Computed values

| Compound | Symmetry | Case | lab value | Theory | Remark | Result |
|---|---|---|---|---|---|---|
| KGeH3 | Pmn21 | neutral Ge vacancy, 40-atom cell | - | HSE06 | - | theoretical widest gap in the density of states around E_F 3.116 eV; theoretical gap between the highest occupied and lowest unoccupied levels 3.116 eV |
| In5AlP5As | Pm | Ga substituting for In (site 1 of 5), 1 in 20 | - | RS-DDH | - | theoretical widest gap in the density of states around E_F 1.348 eV; theoretical gap between the highest occupied and lowest unoccupied levels 1.348 eV |
| wurtzite MgSe | P63mc | Bi_Se center, 1 out of 36 | undoped MgSe (zincblende, F-43m): band gap 4.0 eV | HSE06+SOC | - | theoretical widest gap in the density of states around E_F 1.120 eV; total spin moment per cell 1.002 μ_B; highest spin moment of any atom 0.316 μ_B; max. abs. orbital moment on a single atom 0.311 μ_B |
| monoclinic CsKAgSb | P21/m | - | - | HSE06 | - | theoretical widest gap in the density of states around E_F 1.548 eV; theoretical gap between the highest occupied and lowest unoccupied levels 1.548 eV |
| β-HfMo2O8 | C2/c | Bi substituting for Hf, 1 in 4 | - | LDA | doubtful: the moment doesn't fit the electron count, so bands are partly filled on this k-mesh | theoretical widest gap in the density of states around E_F 2.054 eV; theoretical gap between the highest occupied and lowest unoccupied levels 0.000 eV |
| rhombohedral BaBiO3 | R-3 | Sr substituting for Ba, 1 in 6 | - | HSE06 | - | theoretical widest gap in the density of states around E_F 1.117 eV; theoretical gap between the highest occupied and lowest unoccupied levels 1.117 eV |
| ramsdellite TiO2 | Pnma | Y_Ti center, 1 out of 8 | TiO2 (TiO2(B)): band gap 3.0 eV (n-type) | DD-r²SCANH | - | theoretical widest gap in the density of states around E_F 3.161 eV; theoretical gap between the highest occupied and lowest unoccupied levels 3.161 eV; total spin moment per cell 1 μ_B; highest spin moment of any atom 0.807 μ_B |
| 1T-TiS2 | P-3m1 | F substituting for S, 1 in 18 | undoped TiS2 (P-3m1): band gap 0.2 eV (approximate, degenerate semiconductor) | HSE06 | - | theoretical widest gap in the density of states around E_F 0.782 eV; theoretical gap between the highest occupied and lowest unoccupied levels 0.000 eV |